Simulation summary

crystal, symmetry, system, method, result
LiRhTe2, P-3m1, -, LDA, DOS within ~0.2 eV of EF 0.289 states/eV per atom; mean Fermi speed 3.375 10⁵ m/s
Cu2NiSc3, Cmmm, at 4 GPa, r²SCAN, DOS within ~0.2 eV of EF 0.626 states/eV per atom
Sc4La, I4/m, -, vdW-DF-C09, DOS within ~0.2 eV of EF 1.682 states/eV per atom
VGeO4, I-4, -1% uniaxial strain along [001], LDA, DOS within ~0.2 eV of EF 0.559 states/eV per atom; near-EF spin polarization 99.70 %; largest on-site spin moment 0.875 μ_B
IrRu2Ti3, P4/mmm, -, GGA-PBEsol, DOS within ~0.2 eV of EF 0.602 states/eV per atom; shear modulus (VRH average) 91.34 GPa; aggregate Young's modulus Y (VRH) 242.8 GPa; stiffness matrix element C11 330.9 GPa; stiffness matrix element C12 204.0 GPa; stiffness matrix element C13 165.2 GPa
CuAgPt2, P4mm, -, HSE, DOS within ~0.2 eV of EF 0.388 states/eV per atom; mean Fermi speed 8.408 10⁵ m/s
InCuHf, P6_3mc, -, HSE, DOS within ~0.2 eV of EF 0.182 states/eV per atom
AlGaZn2, C2/m, at 12 GPa, HISS, DOS within ~0.2 eV of EF 0.242 states/eV per atom; mean Fermi speed 15.91 10⁵ m/s
InCu4La, Cmmm, -, PBEsol+D3(BJ), DOS within ~0.2 eV of EF 0.539 states/eV per atom
Pt2Si (diplatinum silicide), I4/mmm, -, LAK, DOS within ~0.2 eV of EF 0.239 states/eV per atom; mean Fermi speed 11.18 10⁵ m/s
AuIr3, R-3m, "+2% biaxial strain in the (0001) plane, other dimensions held", AM05, DOS within ~0.2 eV of EF 0.986 states/eV per atom; mean Fermi speed 4.903 10⁵ m/s
InCu4Lu, F-43m, -, GGA-PBEsol, DOS within ~0.2 eV of EF 0.112 states/eV per atom
Rh3La2Ge, R-3m, -, OFR2, DOS within ~0.2 eV of EF 0.508 states/eV per atom
Ta3WAs4, C2, -, r2SCAN+SOC, DOS within ~0.2 eV of EF 0.405 states/eV per atom
Ga2Cu2La, I4/mmm, -, HSE, DOS within ~0.2 eV of EF 0.422 states/eV per atom
Zr4Si2CN, P-3m1, -0.75% biaxial strain in the (0001) plane, r²SCAN, "DOS within ~0.2 eV of EF 0.347 states/eV per atom; total energy per atom referenced to zero strain 1.379 meV atom⁻¹; average in-plane normal stress (+ tensile, − compressive) -1.943 GPa"
Al5N2As3, R3m, -, HSE, DOS within ~0.2 eV of EF 0.033 states/eV per atom
Al2Fe7, P-3m1, +3.6% biaxial strain in the (0001) plane, optB88-vdW, DOS within ~0.2 eV of EF 0.750 states/eV per atom; near-EF spin polarization -25.01 %; largest on-site spin moment 2.423 μ_B
MnCo2Pb, Fm-3m, -, HSE, DOS within ~0.2 eV of EF 0.371 states/eV per atom; near-EF spin polarization -53.07 %; largest on-site spin moment 4.275 μ_B
GaHf2N, R-3m, -, HSE, DOS within ~0.2 eV of EF 0.288 states/eV per atom; mean Fermi speed 6.082 10⁵ m/s
Al3CuFe2, P4/mmm, -0.75% uniaxial strain along [110], TM, DOS within ~0.2 eV of EF 0.763 states/eV per atom; near-EF spin polarization -16.21 %; largest on-site spin moment 0.094 μ_B
AuCa2Sb, P4/mmm, -, GGA-PBEsol, DOS within ~0.2 eV of EF 0.303 states/eV per atom; mean Fermi speed 6.640 10⁵ m/s; shear modulus (VRH average) 21.82 GPa; aggregate Young's modulus Y (VRH) 57.26 GPa; stiffness matrix element C11 78.68 GPa; stiffness matrix element C12 25.08 GPa
Sn2Cu2Pd, P-6m2, -, MS0, DOS within ~0.2 eV of EF 0.246 states/eV per atom
Mn5Fe, P-62m, -, LAK, DOS within ~0.2 eV of EF 1.177 states/eV per atom
Hf2W3, R-3m, on the lattice of Ti2W3, r²SCAN, DOS within ~0.2 eV of EF 0.779 states/eV per atom
AlZn2Rh, I-4m2, -, HSE, DOS within ~0.2 eV of EF 0.255 states/eV per atom; mean Fermi speed 7.683 10⁵ m/s; shear modulus (VRH average) 61.96 GPa; aggregate Young's modulus Y (VRH) 162.6 GPa; stiffness matrix element C11 191.1 GPa; stiffness matrix element C12 155.9 GPa
InAl3N2As2, P3m1, +3.6% shear strain between [1-100] and [11-20], GGA-PBEsol, DOS within ~0.2 eV of EF 0.092 states/eV per atom; total energy per atom referenced to zero strain 2.550 meV atom⁻¹; tangential stress 1.200 GPa
ZnAuSr, Imma, on the lattice of SrRhZn, revTPSS, DOS within ~0.2 eV of EF 0.557 states/eV per atom
W2IrRu, P4/mmm, -, r²SCAN, "DOS within ~0.2 eV of EF 0.703 states/eV per atom; mean Fermi speed 5.891 10⁵ m/s; Drude ħω_p (rms average over x, y and z) 7.668 eV; free-carrier plasma energy in the ab plane 8.323 eV; intraband plasma frequency ωp (E ∥ c) 6.151 eV; orientationally averaged ρλ figure of merit 6.154 10⁻¹⁶ Ω m²"
Co2Si (dicobalt silicide), P-62m, on the lattice of Pd2Si, LDA, DOS within ~0.2 eV of EF 1.665 states/eV per atom; near-EF spin polarization -77.52 %; largest on-site spin moment 1.303 μ_B
GaB2NSb2, P3m1, on the lattice of GaB2NAs2, MS2, DOS within ~0.2 eV of EF 0.088 states/eV per atom
RhRu2, P-6m2, -, HSE, DOS within ~0.2 eV of EF 0.695 states/eV per atom